Computed values

1. magnesium aluminum oxide (MgAl2O4) (Cmcm): evGW@r2SCAN calculated largest Eg near the Fermi energy 8.906 eV, calculated ε(lowest unoccupied) − ε(highest occupied) 8.906 eV
2. (110)-oriented ZrAg4 surface (I4/m), thickness t = 9.2 Å: HSE DOS near EF (about ±0.2 eV) 0.478 states/eV per atom
3. (010)-oriented SrLaGa2 surface (P2_1/m), thickness t = 8.7 Å: GGA-PBEsol DOS near EF (about ±0.2 eV) 1.183 states/eV per atom
4. AgTaCl6 (R-3), Ni_{Ag}, 1 in every 4 substituted: GGA-PBEsol net spin magnetisation per cell 1.001 μB, largest atomic spin magnetic moment 1.147 μB